Simulation summary

Compound  Symmetry  Case  Theory  Remark  Result
LaNi6Cu6  C2/m  neutral Cu vacancy (site 3 of 3), 26-atom cell, from the pure elements  HSE06 hybrid DFT  doubtful: it includes the strain energy of another functional's geometry  defect formation energy 1.0 eV
ScAgAs$_{2}$  -  (101)-cut slab, about 11 Å thick (on the ordered crystal's own axes), with Pd for the outermost Ag  TASK  -  work function 3.3 eV
In$_{6}$AlGa$_{3}$P$_{2}$As$_{8}$  C2  -  r2SCAN meta-GGA  -  hole mass (harmonic mean over directions) 0.104 m_e; energy of mixing from In3Al2PAs4 and In3Ga2PAs4 in the Imm2 structure 2.179 meV/atom
W2Fe3Si  P63/mmc  -  HSEsol  -  density of states within about 0.4 eV of the Fermi level 0.209 states/eV per atom; spin polarisation near the Fermi level 5.68 %; largest spin moment on one atom 2.792 μB
(101) La$_{2}$BiTe surface  I4$_{1}$/amd  11.6 Å film  DFT (PBEsol)  -  work function 3.4 eV
Pt$_{4}$Ag$_{2}$SeS$_{5}$  Cm  -  PET-OMat-S+D3(BJ) (machine-learned potential)  -  transverse speed of sound in a polycrystal 1.690 km/s; elastic Debye temperature 214.8 K
PtPd$_{5}$Cu$_{6}$  Cmmm  -  HSEsol  -  calculated band gap 0.0 eV
PdSe$_{2}$O$_{5}$  C2/c  Sb replacing Se (Sb$_{Se}$), 1 in 8  DD-r2SCANH  doubtful  calculated widest gap near the Fermi level 1.692 eV
Na3LiWO5  P-1  -  GAM  -  calculated smallest direct gap 3.544 eV
FrY$_{2}$F$_{7}$  Cmmm  neutral F vacancy defect (Vac$_{F}$) (site 3 of 3), 30-atom cell  DD-RSH-CAM  -  calculated widest gap near the Fermi level 7.903 eV; calculated gap between filled and empty levels 3.396 eV; net spin moment of the cell 1 μB; largest spin moment on one atom 0.055 μB
Cs$_{3}$PtH$_{5}$  P4/mbm  Ag replacing Pt (Ag$_{Pt}$), 1 in 4  DFT (PBEsol)  -  substitution energy 2.8 eV
Sr$_{4}$CaB$_{3}$N$_{6}$  Im$\bar{3}$m  P replacing N (P$_{N}$), 1 in 12  MS-B86bl  -  density of states within about 0.4 eV of the Fermi level 0.270 states/eV per atom
YInO3  Pnma  -  DFT (PBEsol)  -  hole mass (harmonic mean over directions) 1.188 m_e; shear modulus (Hill average) 57.90 GPa; Young's modulus (Hill average) 154.7 GPa; Poisson's ratio (Hill average) 0.336; longitudinal speed of sound in a polycrystal 5.997 km/s
A15 V$_{3}$Al  -  Be replacing Al (Be$_{Al}$), 1 in 8  HSE06 hybrid DFT  -  density of states within about 0.4 eV of the Fermi level 1.044 states/eV per atom
Mg2GdAg  I4/mmm  Sn substituting for Mg, 1 in 16  DFT (PBEsol)  -  net spin moment of the cell 0.000 μB; largest spin moment on one atom 7.160 μB
IrRh2Pt  P4/mmm  -  DFT (PBEsol)  -  volume 14 Å³/atom
(001) HfCrAl$_{4}$ surface  Pmma  13.1 Å film  r2SCAN meta-GGA  -  surface energy 1.1 J/m2
Cd3SeTe2  Cc  Sb substituting for Se, 1 in 6  HSE06 hybrid DFT  doubtful  net spin moment of the cell 0.000 μB; largest spin moment on one atom 0.000 μB
TiMo$_{6}$Al  C2/m  neutral O interstitial defect (O$_{i}$), 24-atom cell, from the pure elements  r2SCAN+D3(BJ)-ATM  -  defect formation energy -1.8 eV
HfPtPd$_{2}$Te$_{8}$  P3m1  neutral Te vacancy defect (Vac$_{Te}$) (site 1 of 8), 36-atom cell  DFT (PBEsol)  -  density of states within about 0.4 eV of the Fermi level 0.420 states/eV per atom
(100) Au$_{4}$GaSnSb$_{2}$ surface  I4/mmm  8.4 Å film  HISS  -  density of states within about 0.2 eV of the Fermi level 0.404 states/eV per atom
PtZn3  Pmmn  Au substituting for Pt, 1 in 8  r2SCAN meta-GGA  -  lattice constant a 4.388 Å; lattice constant b 5.352 Å; lattice constant c 4.810 Å; mean distance from the doped site to its 12 nearest neighbours 2.737 Å; change in volume per atom 0.634 %
(010) Ag$_{4}$CuIn surface  Amm2  7.4 Å film  DFT (PBEsol)  -  surface energy 1.0 J/m2
Mo$_{2}$Cr$_{3}$Fe  R$\bar{3}$m  vanadium replacing Mo, 1 in 8  HSE06 hybrid DFT  doubtful: the cell isn't fully relaxed  substitution energy -0.3 eV
IrCo$_{14}$Pt  P4/mmm  -  DFT (PBEsol)  -  lattice constant a 5.005 Å; lattice constant c 7.034 Å
(110) Mg$_{4}$ZnGa surface  P4/mmm  11.5 Å film  r2SCAN meta-GGA  -  work function 3.9 eV
Ge$_{6}$SnTe$_{8}$  R$\bar{3}$  -  N12  -  calculated band gap 0.0 eV
Ru$_{2}$NiAl$_{2}$  I4mm  neutral Ni-on-Al antisite (Ni$_{Al}$) (14-fold site), 25-atom cell  DFT-LDA  -  density of states within about 0.4 eV of the Fermi level 1.093 states/eV per atom
Fe$_{7}$Ni$_{2}$  -  (0001)-cut slab, about 7 Å thick ({111} on the underlying cubic axes)  optPBE-vdW  -  calculated band gap 0.0 eV
HfNb$_{2}$Pd$_{15}$Si$_{3}$  Cmmm  -  HSE06 hybrid DFT  doubtful: it includes the strain energy of another functional's geometry  energy of mixing from NbPd5Si and HfPd5Si in the P4/mmm structure 2.257 meV/atom
WMoS$_{2}$Se$_{2}$  -  Cl replacing S (Cl$_{S}$) (next to 2 Mo and 1 W) in a sheet, 1 in 12  N12  doubtful  work function 3.4 eV
LaTiAlGe2  I-4m2  (100) surface, 10.2 Å film  mBEEF  -  calculated band gap 0.0 eV